Computed values

Task: estimate the r²SCAN result for Ba2NiAs2 (Pbam).
Answer: D_calc 5.33 g/cm^3, energy relative to competing phases 106 meV atom⁻¹ and E_coh 3.86 eV atom⁻¹

Task: estimate the r²SCAN result for the (210) surface of MnRu (Pm-3m).
Answer: work function φ 4.06 eV